{"formula": "bare Si(001)-2×1 surface", "case": "reaction GeH4(g) → GeH3* + H* (dissociative adsorption; GeH3 goes to the C atom and H to the Si atom) at the two atoms of one dimer (bare Si and bare C), 2.36 nm² supercell", "xc": "transition-state theory on r²SCAN+rVV10", "remark": "this method missed its lab check on barriers", "common logarithm of the barrier-crossing frequency per free site, in s⁻¹, from the gas at 1 Torr and 400 °C": 3.0, "common logarithm of the barrier-crossing frequency per free site, in s⁻¹, from the gas at 1 Torr and 600 °C": 2.9, "common logarithm of the barrier-crossing frequency per free site, in s⁻¹, from the gas at 1 Torr and 800 °C": 3.0, "common logarithm of the barrier-crossing frequency per free site, in s⁻¹, from the gas at 1 Torr and 1000 °C": 3.0, "log10[k(400 °C)/s⁻¹], starting from the adsorbed state": 9.0, "log10[k(600 °C)/s⁻¹], starting from the adsorbed state": 9.5}
{"formula": "H-covered Si(110) surface, apart from the reacting sites", "case": "reaction GeH3Cl(g) → GeH3* + Cl* (dissociative adsorption) at two bonded surface atoms (bare Si and bare Si), 1.25 nm² supercell", "xc": "transition-state theory on RPBE//r²SCAN+rVV10", "remark": "r2SCAN+rVV10 missed its lab check on barriers", "common logarithm of the barrier-crossing frequency per free site, in s⁻¹, from the gas at 1 Torr and 400 °C": -0.7, "common logarithm of the barrier-crossing frequency per free site, in s⁻¹, from the gas at 1 Torr and 600 °C": -0.1, "common logarithm of the barrier-crossing frequency per free site, in s⁻¹, from the gas at 1 Torr and 800 °C": 0.3, "common logarithm of the barrier-crossing frequency per free site, in s⁻¹, from the gas at 1 Torr and 1000 °C": 0.6}
{"formula": "hydroxylated α-cristobalite SiO2(101) with 4.9 single silanols per nm²", "case": "reaction O-H* + SiH4 → O-SiH3* + H2 (first ligand exchange), 1.63 nm² supercell", "xc": "transition-state theory on rev-vdW-DF2//r²SCAN+rVV10", "remark": "r2SCAN+rVV10 missed its lab check on barriers", "common logarithm of the barrier-crossing frequency per free site, in s⁻¹, from the gas at 1 Torr and 100 °C": -16.1, "common logarithm of the barrier-crossing frequency per free site, in s⁻¹, from the gas at 1 Torr and 200 °C": -12.2, "common logarithm of the barrier-crossing frequency per free site, in s⁻¹, from the gas at 1 Torr and 300 °C": -9.6, "common logarithm of the barrier-crossing frequency per free site, in s⁻¹, from the gas at 1 Torr and 400 °C": -7.8, "log10[k(100 °C)/s⁻¹], starting from the adsorbed state": -9.2, "log10[k(200 °C)/s⁻¹], starting from the adsorbed state": -4.9}
{"formula": "chlorine-covered germanium (001) 2×1 surface", "case": "reaction SiCl2(g) + Cl* → SiCl3* (insertion in a surface bond) at a surface Ge atom, 2.56 nm² supercell", "xc": "transition-state theory on ωB97M-V//r²SCAN+rVV10", "remark": "not checked against measurements", "common logarithm of the barrier-crossing frequency per free site, in s⁻¹, from the gas at 1 Torr and 300 °C": 1.0, "common logarithm of the barrier-crossing frequency per free site, in s⁻¹, from the gas at 1 Torr and 400 °C": 1.1, "common logarithm of the barrier-crossing frequency per free site, in s⁻¹, from the gas at 1 Torr and 500 °C": 1.1, "log10[k(300 °C)/s⁻¹], starting from the adsorbed state": 9.6, "log10[k(400 °C)/s⁻¹], starting from the adsorbed state": 9.9, "log10[k(500 °C)/s⁻¹], starting from the adsorbed state": 10.1}
{"formula": "otherwise bare GaN(10-10)", "case": "reaction N2H4(g) + H* → N2H3* + H2(g) (exchange with a surface group; the molecule's H atom bonds to the surface group's H atom, and the rest of the molecule stays on the surface) at a surface Ga atom, 1.32 nm² supercell", "xc": "transition-state theory on rev-vdW-DF2//r²SCAN+rVV10", "remark": "not checked against measurements; the barrier may be largely the molecule's release from another site", "common logarithm of the barrier-crossing frequency per free site, in s⁻¹, from the gas at 1 Torr and 700 °C": 1.3, "common logarithm of the barrier-crossing frequency per free site, in s⁻¹, from the gas at 1 Torr and 900 °C": 1.3, "common logarithm of the barrier-crossing frequency per free site, in s⁻¹, from the gas at 1 Torr and 1100 °C": 1.4, "log10[k(700 °C)/s⁻¹], starting from the adsorbed state": 3.4, "log10[k(900 °C)/s⁻¹], starting from the adsorbed state": 5.2, "log10[k(1100 °C)/s⁻¹], starting from the adsorbed state": 6.4}
{"formula": "clean Si(001)-(2×1) with a top layer of Ge", "case": "reaction SiH3CH3(g) → SiH2CH3* + H* (dissociative adsorption) at the two atoms of one dimer (bare Ge and bare Ge), 2.36 nm² supercell", "xc": "transition-state theory on rev-vdW-DF2//r²SCAN+rVV10", "remark": "r2SCAN+rVV10 missed its lab check on barriers", "common logarithm of the barrier-crossing frequency per free site, in s⁻¹, from the gas at 1 Torr and 400 °C": -0.3, "common logarithm of the barrier-crossing frequency per free site, in s⁻¹, from the gas at 1 Torr and 600 °C": 0.3, "common logarithm of the barrier-crossing frequency per free site, in s⁻¹, from the gas at 1 Torr and 800 °C": 0.7, "common logarithm of the barrier-crossing frequency per free site, in s⁻¹, from the gas at 1 Torr and 1000 °C": 1.1, "log10[k(400 °C)/s⁻¹], starting from the adsorbed state": 7.2, "log10[k(600 °C)/s⁻¹], starting from the adsorbed state": 8.3}
{"formula": "β-phase Si3N4 (0001) surface functionalized with NH2 at 6.0 groups/nm² and NH at 6.0 groups/nm²", "case": "etch step (*N)2(*NH)Si(CH3) + H2O(g) → (*N)2Si(CH3)(OH)···*NH2 (H2O adding across the Si-N back bond (to *NH)), cell area 1.50 nm²", "xc": "transition-state theory on HSE06-D3(BJ)//r²SCAN+rVV10 with a CCSD(T) cluster correction", "remark": "r2SCAN+rVV10 missed its lab check on barriers", "log10 of the elementary-step rate per free surface site in s⁻¹ from the gas at p = 1 Torr and T = 25 °C": -29.1, "log10 of the elementary-step rate per free surface site in s⁻¹ from the gas at p = 1 Torr and T = 250 °C": -16.0, "log10 of the elementary-step rate per free surface site in s⁻¹ from the gas at p = 1 Torr and T = 600 °C": -8.9, "log base 10 of the per-second reaction rate constant of the adsorbed species at 25 °C": -25.5, "log base 10 of the per-second reaction rate constant of the adsorbed species at 250 °C": -9.4, "log base 10 of the per-second reaction rate constant of the adsorbed species at 600 °C": -0.8}
{"formula": "SrTiO3(001) (tetragonal phase, SrO termination, no adsorbates)", "case": "etch step CF4(g) → CF3 (on 1 O and 1 Sr) + F (on 4 Sr and 1 Ti) (CF4 breaking its C-F bond), 1.21 nm² supercell", "xc": "transition-state theory on HSE06-D3(BJ)//r²SCAN+rVV10", "remark": "not checked against measurements", "log10 of the gas-surface reaction rate per open site in s⁻¹ at 1 Torr and 25 °C, gas phase as the initial state": -23.5, "log10 of the gas-surface reaction rate per open site in s⁻¹ at 1 Torr and 250 °C, gas phase as the initial state": -12.4, "log10 of the gas-surface reaction rate per open site in s⁻¹ at 1 Torr and 600 °C, gas phase as the initial state": -6.2, "log10 of the kinetic constant in s⁻¹ for the adsorbed molecule passing over the barrier at 25 °C": -17.1, "log10 of the kinetic constant in s⁻¹ for the adsorbed molecule passing over the barrier at 250 °C": -4.6, "log10 of the kinetic constant in s⁻¹ for the adsorbed molecule passing over the barrier at 600 °C": 2.2}
{"formula": "hydroxylated m-ZrO2(-111), OH_br density = 4.5 nm⁻² (br = bridging)", "case": "reaction O-Hf(NEtMe)3* + H2O → O-Hf(NEtMe)2(OH)* + HNEtMe (co-reactant's ligand exchange; following O-H* + Hf(NEtMe)4 → O-Hf(NEtMe)3* + HNEtMe; the grafted Hf is bonded to two O of the surface), 1.33 nm² supercell", "xc": "transition-state theory on HSE06-D3(BJ)//r²SCAN+rVV10", "remark": "r2SCAN+rVV10 missed its lab check on barriers; a higher saddle may lie on the way; the barrier may be largely the molecule's release from another site", "common logarithm of the barrier-crossing frequency per free site, in s⁻¹, from the gas at 1 Torr and 300 °C": 2.3, "common logarithm of the barrier-crossing frequency per free site, in s⁻¹, from the gas at 1 Torr and 400 °C": 2.2, "log10[k(100 °C)/s⁻¹], starting from the adsorbed state": -1.6, "log10[k(200 °C)/s⁻¹], starting from the adsorbed state": 1.5, "log10[k(300 °C)/s⁻¹], starting from the adsorbed state": 3.4, "log10[k(400 °C)/s⁻¹], starting from the adsorbed state": 4.8}
{"formula": "clean Si(001)-(2×1) with a subsurface Ga atom under the reaction site", "case": "reaction Si2H6(g) → Si2H5* + H* (dissociative adsorption) at the two atoms of one dimer (bare Si and bare Si), 2.36 nm² supercell", "xc": "transition-state theory on HSE06-D3(BJ)//r²SCAN+rVV10", "remark": "r2SCAN+rVV10 missed its lab check on barriers", "common logarithm of the barrier-crossing frequency per free site, in s⁻¹, from the gas at 1 Torr and 600 °C": 4.5, "common logarithm of the barrier-crossing frequency per free site, in s⁻¹, from the gas at 1 Torr and 800 °C": 3.9, "common logarithm of the barrier-crossing frequency per free site, in s⁻¹, from the gas at 1 Torr and 1000 °C": 3.5, "log10[k(400 °C)/s⁻¹], starting from the adsorbed state": 11.1, "log10[k(600 °C)/s⁻¹], starting from the adsorbed state": 11.4, "log10[k(800 °C)/s⁻¹], starting from the adsorbed state": 11.5}
{"formula": "bare Si(001)-2×1 surface", "case": "reaction PH3(g) → PH2* + H* (dissociative adsorption; PH2 goes to the Si atom and H to the As atom) at the two atoms of one dimer (bare Si and bare As), 2.36 nm² supercell", "xc": "transition-state theory on RPBE//r²SCAN+rVV10", "remark": "r2SCAN+rVV10 missed its lab check on barriers; a higher saddle may lie on the way", "common logarithm of the barrier-crossing frequency per free site, in s⁻¹, from the gas at 1 Torr and 400 °C": -1.6, "common logarithm of the barrier-crossing frequency per free site, in s⁻¹, from the gas at 1 Torr and 600 °C": -0.6, "common logarithm of the barrier-crossing frequency per free site, in s⁻¹, from the gas at 1 Torr and 800 °C": 0.0, "common logarithm of the barrier-crossing frequency per free site, in s⁻¹, from the gas at 1 Torr and 1000 °C": 0.5}
{"formula": "OH-covered wurtzite ZnO(0001) with 5.6 bridging OH groups per nm²", "case": "reaction O-ZnEt* + O3 → O-Zn(CH2CH2-OOOH)* (oxidant's insertion; following O-H* + ZnEt2 → O-ZnEt* + C2H6; the grafted Zn is bonded to one O and one OH of the surface), 1.08 nm² supercell", "xc": "transition-state theory on RPBE//r²SCAN+rVV10", "remark": "not checked against measurements; a higher saddle may lie on the way; a spin crossing wasn't calculated; one determinant describes ozone poorly; the polar slab has an unscreened field", "common logarithm of the barrier-crossing frequency per free site, in s⁻¹, from the gas at 1 Torr and 300 °C": 2.4, "common logarithm of the barrier-crossing frequency per free site, in s⁻¹, from the gas at 1 Torr and 400 °C": 2.4}
{"formula": "clean Si(001)-2×1, with one Sn atom in the nearest like top site that isn't bonded to the site", "case": "reaction Si2H6(g) → Si2H5* + H* (dissociative adsorption) at the two atoms of one dimer (bare Si and bare Si), 2.36 nm² cell", "xc": "transition-state theory on rev-vdW-DF2//r²SCAN+rVV10", "remark": "r2SCAN+rVV10 missed its lab check on barriers", "common logarithm of the barrier-crossing frequency per free site, in s⁻¹, from the gas at 1 Torr and 400 °C": 3.0, "common logarithm of the barrier-crossing frequency per free site, in s⁻¹, from the gas at 1 Torr and 600 °C": 2.6, "common logarithm of the barrier-crossing frequency per free site, in s⁻¹, from the gas at 1 Torr and 800 °C": 2.4, "common logarithm of the barrier-crossing frequency per free site, in s⁻¹, from the gas at 1 Torr and 1000 °C": 2.3, "log10[k(400 °C)/s⁻¹], starting from the adsorbed state": 9.5, "log10[k(600 °C)/s⁻¹], starting from the adsorbed state": 9.9}
{"formula": "AlN(10-10) terminated by Al–NH2 and N–H groups (one per surface Al and N, respectively)", "case": "reaction N-AlMe2* + NH2 → N-AlMe(CH2)* + NH3 (hydrogen abstraction by a radical; following N-H* + AlMe3 → N-AlMe2* + CH4; the grafted Al is bonded to one N and one NH2 of the surface), cell area 0.93 nm²", "xc": "transition-state theory on RPBE//r²SCAN+rVV10", "remark": "not checked against measurements", "common logarithm of the reaction rate in s⁻¹ per open site under 1 Torr of reactant gas at 100 °C": 1.5, "common logarithm of the reaction rate in s⁻¹ per open site under 1 Torr of reactant gas at 200 °C": 1.9, "common logarithm of the reaction rate in s⁻¹ per open site under 1 Torr of reactant gas at 300 °C": 2.1, "common logarithm of the reaction rate in s⁻¹ per open site under 1 Torr of reactant gas at 400 °C": 2.3}
{"formula": "amorphous Si2N2O with 1.7 × 10¹⁴ NH2/cm², 3.4 × 10¹⁴ OH/cm² and 3.4 × 10¹⁴ NH/cm²", "case": "etch step (*NH)2(*O)Si(OH) + H2O(g) → (*NH)(*O)Si(OH)2 + *NH2 (H2O breaking the Si-N back bond), at the silicon atom that originally has 1.62 and 1.66 Å Si-O bonds and 1.70 and 1.73 Å Si-N bonds, losing the 1.73 Å bond, 1.18 nm² per cell", "xc": "transition-state theory on rev-vdW-DF2//r²SCAN+rVV10", "remark": "r2SCAN+rVV10 missed its lab check on barriers; its edge-sharing tetrahedra may be unusually reactive; one patch of a glass that a learned potential made; one site of one small amorphous model; the surface is metastable, as it has a lower form", "log10 of the elementary-step rate per free surface site in s⁻¹ from the gas at p = 1 Torr and T = 25 °C": -10.7, "log10 of the elementary-step rate per free surface site in s⁻¹ from the gas at p = 1 Torr and T = 250 °C": -5.6, "log10 of the elementary-step rate per free surface site in s⁻¹ from the gas at p = 1 Torr and T = 600 °C": -2.7, "log base 10 of the per-second reaction rate constant of the adsorbed species at 25 °C": -10.6, "log base 10 of the per-second reaction rate constant of the adsorbed species at 250 °C": -1.0, "log base 10 of the per-second reaction rate constant of the adsorbed species at 600 °C": 4.1}